Computed values

At the GGA-PBEsol level, PtRb2Cl4 (P4/mmm) shows a mean electron mass of 0.95 m_e.

According to GGA-PBEsol, BiSbTe4 (C2/m) has an energy of formation of -0.1 eV/atom.

At the SevenNet-0 (machine-learned potential) level, RuCoGeSi (Pmn2_1) shows a bulk modulus of 154 GPa.

At the GGA-PBEsol level, SnCu2SiO6 (R3) shows a volume of 10 Å³/atom.